Sn2Ge3S2Se3 (Cm), (010) surface, 4.0 Å film by HSEsol => electron affinity 3.7 eV